First-principles data

With CHGNet 0.3.0 (machine-learned potential), we obtain for BaMnSb2 (space group I4/mmm) (+2.4% biaxial strain in the (100) plane) an energy relative to the unstrained cell of 3.244 meV/atom and a mean in-plane stress, positive in tension of 0.621 GPa. With MACE-MPA-0 (machine-learned potential), we obtain for B2 AlPd (-1% biaxial strain parallel to (110)) an energy relative to the unstrained cell of 2.223 meV/atom and a mean in-plane stress, positive in tension of -2.540 GPa. With Stillinger-Weber (force field), we obtain for Cd6S3Se2Te (space group Cm, monoclinic) (uniaxial strain ∥ [100]: +1%, transverse dimensions constant) an energy relative to the unstrained cell of 0.877 meV/atom and a uniaxial stress, positive in tension of 0.996 GPa. With MACE-MPA-0 (machine-learned potential), we obtain for Pb5Se2Te3 (space group C2/m, monoclinic) (biaxially strained by +1% in the (001) plane, cell otherwise fixed) an energy relative to the unstrained cell of 1.978 meV/atom and a mean in-plane stress, positive in tension of 0.927 GPa. Calculations on MnNi2Cu (space group Cmmm) (+0.5% uniaxial strain along [100]) with PET-OMat-S (machine-learned potential) (remark: doubtful: it relaxed to a cell whose proportions differ from the given one's by over 8%) yield an energy relative to the unstrained cell of 0.111 meV/atom and a uniaxial stress, positive in tension of 0.643 GPa. Calculations on C2SiTi (space group P3m1, trigonal) (+1% biaxial strain parallel to (0001)) with r²SCAN yield an energy relative to the unstrained cell of 2.140 meV/atom and a mean in-plane stress, positive in tension of 3.266 GPa. With PBEsol, we obtain for As2Nb3P2Ta (space group Cm, monoclinic) (-1% biaxial strain parallel to (001)) an energy relative to the unstrained cell of 3.183 meV/atom and a mean in-plane stress, positive in tension of -3.083 GPa. With r²SCAN, we obtain for Co3IrSi4 (space group R3, rhombohedral) (uniaxial strain ε = -1% along [0001]) an energy relative to the unstrained cell of 1.190 meV/atom and a uniaxial stress, positive in tension of -3.387 GPa. Calculations on GeSi2 (space group Cm, monoclinic) (uniaxial strain ∥ [001]: +1.5%, transverse dimensions constant) with GFN1-xTB (tight binding) yield an energy relative to the unstrained cell of 1.939 meV/atom and a uniaxial stress, positive in tension of 1.808 GPa. With PET-MAD-S 1.6 (machine-learned potential), we obtain for WMo2 (space group C2/m) (+1.8% shear strain between [010] and [001]) an energy relative to the unstrained cell of 1.681 meV/atom and a shear stress of 1.893 GPa. With PET-OMat-S (machine-learned potential), we obtain for In3P2As (space group Imm2) (+4.5% uniaxial strain along [100]) an energy relative to the unstrained cell of 12.51 meV/atom and a uniaxial stress, positive in tension of 3.212 GPa. With PBEsol, we obtain for BaPbZr2O6 (space group P4/mmm) (-1.5% uniaxial strain along [110]) an energy relative to the unstrained cell of 2.316 meV/atom and a uniaxial stress, positive in tension of -3.284 GPa. Calculations on GeSiO4 (space group C2221) (-0.5% biaxial strain in the (010) plane) with MACE-MPA-0 (machine-learned potential) yield an energy relative to the unstrained cell of 0.102 meV/atom and a mean in-plane stress, positive in tension of -0.205 GPa. Calculations on TiN (titanium nitride) (uniaxial strain ∥ [111]: -3.6%, transverse dimensions constant) with MEAM (force field) yield an energy relative to the unstrained cell of 19.18 meV/atom and a uniaxial stress, positive in tension of -18.25 GPa. With MACE-MPA-0 (machine-learned potential), we obtain for rutile nickel fluoride (space group P4_2/mnm, tetragonal) (+1.6% biaxial strain parallel to (001)) an energy relative to the unstrained cell of 2.778 meV/atom and a mean in-plane stress, positive in tension of 2.545 GPa. With PBEsol, we obtain for SnGe2Se3 (space group P-3m1) (+2% biaxial strain in the (0001) plane) an energy relative to the unstrained cell of 5.596 meV/atom and a mean in-plane stress, positive in tension of 1.905 GPa. Calculations on LaLu2O6Y (space group Pm, monoclinic) (uniaxial strain ε = -2% along [100]) with r²SCAN yield an energy relative to the unstrained cell of 2.444 meV/atom and a uniaxial stress, positive in tension of -2.560 GPa. Calculations on SiO2 (silica) (space group P6_322, hexagonal) (biaxially strained by +2.4% in the (0001) plane, cell otherwise fixed) with non-SCC DFTB (tight binding) yield an energy relative to the unstrained cell of 3.544 meV/atom and a mean in-plane stress, positive in tension of 1.571 GPa. With PET-OMAD-S (machine-learned potential), we obtain for Al4AsSb3 (space group Amm2, orthorhombic) (-0.8% biaxial strain parallel to (001)) an energy relative to the unstrained cell of 0.892 meV/atom and a mean in-plane stress, positive in tension of -0.650 GPa. Calculations on B2FeMo (space group Pmc2_1, orthorhombic) (-1% biaxial strain parallel to (100)) with SevenNet-l3i5 (machine-learned potential) yield an energy relative to the unstrained cell of 2.509 meV/atom and a mean in-plane stress, positive in tension of -4.303 GPa. With GFN1-xTB (tight binding), we obtain for PtS2 (platinum disulfide) (space group P-3m1, trigonal) (uniaxial strain ∥ [11-20]: -1.5%, transverse dimensions constant) an energy relative to the unstrained cell of -56.60 meV/atom and a uniaxial stress, positive in tension of 1.774 GPa. With SevenNet-0 (machine-learned potential), we obtain for Cu2In2SbSn (space group P-4m2, tetragonal) (+3% biaxial strain parallel to (001)) an energy relative to the unstrained cell of 9.061 meV/atom and a mean in-plane stress, positive in tension of 2.022 GPa. With PET-OMat-S+D3(BJ) (machine-learned potential), we obtain for N3Sc2Y (space group C2/m, monoclinic) (+1% biaxial strain parallel to (100)) an energy relative to the unstrained cell of 3.174 meV/atom and a mean in-plane stress, positive in tension of 4.083 GPa. With MACE-MPA-0 (machine-learned potential), we obtain for O6PbSrTi2 (space group Pmm2, orthorhombic) (+0.8% biaxial strain parallel to (100)) an energy relative to the unstrained cell of 0.739 meV/atom and a mean in-plane stress, positive in tension of 1.119 GPa.